| crystal | case | functional | remark | result |
|---|---|---|---|---|
| reaction Ru(dmpd)2* → Ru(CH3C(CH2)CHC(CH2)CH2)(dmpd)* + H* on Ru(10-15) precovered with 5.9 CO per nm² | 1.69 nm² cell, dmpd: 2,4-dimethylpentadienyl | harmonic transition-state theory on rev-vdW-DF2 | this method missed its lab check on clean surfaces' barriers; may be too fast, as any rise to the separated fragments isn't counted | log10 of the forward rate constant in s⁻¹ at 200 °C 10.4; log10 of the forward rate constant in s⁻¹ at 300 °C 10.9; log10 of the forward rate constant in s⁻¹ at 400 °C 11.2 |
| reaction Rh(acac)(cod)* → Rh(cod)* + acac* on Rh(100) | acac: acetylacetonate, cod: 1,5-cyclooctadiene | harmonic transition-state theory on r²SCAN+rVV10//rev-vdW-DF2 | the same calculation in rev-vdW-DF2 missed its lab check on barriers | log10 of the forward rate constant in s⁻¹ at 200 °C 5.9; log10 of the forward rate constant in s⁻¹ at 300 °C 7.3; log10 of the forward rate constant in s⁻¹ at 400 °C 8.2; base-10 logarithm of the per-site reverse rate constant in s⁻¹ at 300 °C and unit coverages 5.0; log10 of the reactive sticking coefficient at 300 °C 0.0 |
| reaction Si3H8* → SiH3SiHSiH3* + H* on Si-terminated NiSi2(111) precovered with 5.2 CH2CHCH2 per nm² | 1.15 nm² cell | harmonic transition-state theory on optB88-vdW//rev-vdW-DF2 | the same calculation in rev-vdW-DF2 missed its lab check on clean surfaces' barriers; the surface itself rearranges; the layer has a lower arrangement that the search missed; the layer rearranges into a lower form than its reference; the search may have missed a lower arrangement of the layer; the barrier may be too low, as DFT didn't follow the whole path | log10 of the forward rate constant in s⁻¹ at 200 °C -4.6; log10 of the forward rate constant in s⁻¹ at 300 °C -1.9; log10 of the forward rate constant in s⁻¹ at 400 °C 0.1; base-10 logarithm of the per-site reverse rate constant in s⁻¹ at 300 °C and unit coverages 4.6 |
| bond scission N2O(a) → NO(a) + N(a) on Mo(110) with an ethylbenzene adlayer of 1.7 molecules/nm² | 1.75 nm² cell, PhEt: ethylbenzene | harmonic transition-state theory on rev-vdW-DF2 | this method missed its lab check on clean surfaces' barriers; it may split as it lands; the search may have missed a lower arrangement of the layer | log10 of the forward rate constant in s⁻¹ at 200 °C 8.1; log10 of the forward rate constant in s⁻¹ at 300 °C 9.0; log10 of the forward rate constant in s⁻¹ at 400 °C 9.6 |